A Zn atom (neighbours O at 1.92, 1.94 and 2.03 Å; H at 1.77 Å; nearest metal Zn at 2.73 Å; 1.77 Å from the defect) at an O vacancy holding one H (charge +1; as H on metal; the missing O was bonded to 1 In and 3 Zn; nearest metals Zn at 2.0 Å, In at 2.2 Å, Zn at 2.3 Å, In at 3.0 Å and Zn at 3.1 Å) in amorphous indium-zinc oxide (1:1 In:Zn) was studied in LAK on r2SCAN geometries (remark: such values missed their lab check; a learned potential made the glass; includes a lasting rearrangement of the glass), where its quadrupole coupling C_Q of ⁶⁷Zn equals -13.6 MHz and its field-gradient asymmetry η equals 0.50.
Within LAK on r2SCAN geometries, a Zn atom (bonded to 4 O; 3.49 Å from the defect) at an O vacancy (charge 0; the missing O was bonded to 1 Ga and 3 Zn; nearest metals Zn at 1.5 Å, Ga at 1.6 Å, Zn at 2.0 Å, Zn at 2.7 Å and Zn at 3.5 Å) in amorphous phase of In-Ga-Zn-O with 1:3:6 cation stoichiometry (remark: such values missed their lab check; a learned potential made the glass) is found to have a quadrupole coupling C_Q of ⁶⁷Zn of 24.7 MHz.